At the r2SCAN meta-GGA level, FePdAu (space group I4mm) shows an interband ε2 (0.5 eV) of 72, an interband ε2 (0.75 eV) of 48, an interband ε2 (1 eV) of 30, an interband ε2 (1.25 eV) of 24, an interband ε2 (1.5 eV) of 20 and an interband ε2 (2 eV) of 16.